DFT results

5-layer stack of WSe2 in AbA BcB AbA BcB CbC stacking, stacking listed bottom to top, anions in uppercase / HSE06 on r²SCAN+rVV10 geometries (remark: not checked against measurements) / calculated band gap 1.6 eV
m-HfO2, Cu_Hf center / r²SCAN with HSE06 band edges (remark: such peaks were too low in GaN; this method missed its lab check on levels) / peak emission energy E_em for electron capture at charge -1 (if radiative) 2.79 eV
organosilicate glass (SiCOH) with one methyl group to three Si (modelled as Si30C10O55H30), reaction Si-O + H2 → Si-H + H-O of one molecule with one Si-O bond, at one 1.63 Å bond picked for a low transition state, with the attacked Si bonded to 4 O, and the leaving O to 2 Si at an angle of 126° to the bond / r²SCAN+rVV10 (remark: this method missed its lab check on reaction energies; the glass is a bond-switching model) / reaction free energy (25 °C, 1 bar of each gas) 1.52 eV / reaction free energy (400 °C, 1 bar of each gas) 1.99 eV / reaction free energy (900 °C, 1 bar of each gas) 2.61 eV
unsaturated Ga bond with As_2O back-bonds near the interface of Al2O3 on cation-terminated In0.5Ga0.5As(001), 0.5 Å into the In0.5Ga0.5As from interface 2, the lower cation-terminated (001) face of In0.5Ga0.5As against Al2O3, total charge +1, reaction: Ga-H + H in a bond of the channel → bare Ga + H2 / r²SCAN + transition-state theory with a kT/h prefactor (remark: one path at one site in one model; the bonds that change differ from those named; not checked against measurements) / log10 of the forward rate constant (s⁻¹) from the ZPE-corrected barrier at 125 °C 2.7 / log10 of the forward rate constant (s⁻¹) from the ZPE-corrected barrier at 400 °C 7.1 / base-10 logarithm of the reverse rate constant (s⁻¹) including zero-point energy at 125 °C 0.3 / base-10 logarithm of the reverse rate constant (s⁻¹) including zero-point energy at 400 °C 5.7